Calculated properties

With PBEsol + transition-state theory with r²SCAN vibrations, we obtain for the Si vacancy on Fe2P-structured Pd2Si(11-20) with Pd termination (most stable termination, unreconstructed) (remark: the same calculation in r2SCAN missed its lab check on pure metals' adatoms; its lowest form is Pd vacancy plus Pd on Si's site; the vibrations may not be converged with the k-points; a lower path may exist; this ideal face wouldn't be stable in equilibrium; the crystal distorts easily, so it may depend on the cell; may be far off, as the crystal is nearly unstable) a log10 of the surface-defect hopping diffusivity in cm²/s at 300 °C, transverse to [001] of -10.8, a base-10 logarithm of the surface mass-transport coefficient δD in cm³ s⁻¹ across [001] at 100 °C, stoichiometric material of -43.3, a base-10 logarithm of the surface mass-transport coefficient δD in cm³ s⁻¹ across [001] at 300 °C, stoichiometric material of -32.6 and a base-10 logarithm of the surface mass-transport coefficient δD in cm³ s⁻¹ across [001] at 400 °C, stoichiometric material of -29.6.